DFT results

TaZr2Ge6 (C222)
functional: r2SCAN+SOC
electronic density of states near the Fermi level (within about 0.2 eV): 0.286 states/eV per atom

HfTaIn4 (P4/mmm), +1% (001) biaxial strain
functional: hybrid DFT (HSE06)
electronic density of states near the Fermi level (within about 0.2 eV): 0.414 states/eV per atom
strain-induced change in total energy: 2.488 meV/atom
mean in-plane normal stress in the tension-positive convention: 1.597 GPa

Hf2MnAu (P4/mmm)
functional: HSE12s
electronic density of states near the Fermi level (within about 0.2 eV): 0.509 states/eV per atom
average Fermi velocity: 4.264 10⁵ m/s
Voigt–Reuss–Hill shear modulus: 74.97 GPa
E_VRH: 194.2 GPa
elastic stiffness coefficient c11: 243.1 GPa
elastic stiffness coefficient c12: 101.0 GPa

Ca2AgCd (Fm-3m)
functional: rev-vdW-DF2
electronic density of states near the Fermi level (within about 0.2 eV): 0.814 states/eV per atom
average Fermi velocity: 5.595 10⁵ m/s

Ti3RePd2 (P4/mmm)
functional: r2SCAN+rVV10
electronic density of states near the Fermi level (within about 0.2 eV): 0.912 states/eV per atom

YPt2Zn3 (Imm2)
functional: r2SCAN+SOC
electronic density of states near the Fermi level (within about 0.2 eV): 0.335 states/eV per atom

NbMoCo2 (Cmmm)
functional: LAK
electronic density of states near the Fermi level (within about 0.2 eV): 0.919 states/eV per atom
average Fermi velocity: 4.201 10⁵ m/s

RuPt2 (Immm)
functional: optB86b-vdW
electronic density of states near the Fermi level (within about 0.2 eV): 1.591 states/eV per atom
average Fermi velocity: 3.430 10⁵ m/s

CaCdMgSi2 (I-4m2)
functional: DFT (PBEsol)
electronic density of states near the Fermi level (within about 0.2 eV): 0.416 states/eV per atom
Voigt–Reuss–Hill shear modulus: 14.35 GPa
E_VRH: 39.91 GPa
elastic stiffness coefficient c11: 99.39 GPa
elastic stiffness coefficient c12: 28.75 GPa
elastic stiffness coefficient c13: 46.91 GPa

B11 TiAu
functional: DFT (PBEsol)
electronic density of states near the Fermi level (within about 0.2 eV): 0.517 states/eV per atom
average Fermi velocity: 4.131 10⁵ m/s
Voigt–Reuss–Hill shear modulus: 71.74 GPa
E_VRH: 187.6 GPa
Poisson's ratio ν_H in the Hill approximation: 0.307
polycrystalline longitudinal sound velocity: 4.559 km s⁻¹

C11b Cr2Al, -0.8% (110) biaxial strain
functional: MS2
electronic density of states near the Fermi level (within about 0.2 eV): 0.705 states/eV per atom
average Fermi velocity: 3.308 10⁵ m/s
strain-induced change in total energy: 2.096 meV/atom
mean in-plane normal stress in the tension-positive convention: -3.360 GPa

TiNbZn2 (P4/mmm), +1% uniaxial deformation along [100]
functional: DFT (PBEsol)
electronic density of states near the Fermi level (within about 0.2 eV): 0.672 states/eV per atom
average Fermi velocity: 3.812 10⁵ m/s
strain-induced change in total energy: 0.592 meV/atom
longitudinal stress in uniaxial tension (+) or compression (−): 1.285 GPa

TiInSb (P4/nmm)
functional: DFT (r2SCAN)
electronic density of states near the Fermi level (within about 0.2 eV): 0.828 states/eV per atom
direction-averaged ω_p: 4.362 eV
basal-plane Drude plasma energy ħω_p: 4.568 eV
ħω_p,c: 3.917 eV
ρ_0λ averaged over transport directions: 11.64 10⁻¹⁶ Ω m²
in-plane ρλ product: 11.01 10⁻¹⁶ Ω m²

SrAuZn2Sn (Imm2)
functional: DFT (PBEsol)
electronic density of states near the Fermi level (within about 0.2 eV): 0.437 states/eV per atom
Voigt–Reuss–Hill shear modulus: 25.83 GPa
E_VRH: 68.39 GPa
direction-averaged ω_p: 5.575 eV
ρ_0λ averaged over transport directions: 12.71 10⁻¹⁶ Ω m²
Poisson's ratio ν_H in the Hill approximation: 0.324

Sc2AuIn (P4/mmm)
functional: DFT (LDA)
electronic density of states near the Fermi level (within about 0.2 eV): 0.778 states/eV per atom
Voigt–Reuss–Hill shear modulus: 39.40 GPa
E_VRH: 104.7 GPa
elastic stiffness coefficient c11: 142.9 GPa
elastic stiffness coefficient c12: 74.54 GPa
elastic stiffness coefficient c13: 92.30 GPa

BaGeSb (P-6m2), at the lattice parameters of BaGeAs
functional: r2SCAN-L
electronic density of states near the Fermi level (within about 0.2 eV): 0.489 states/eV per atom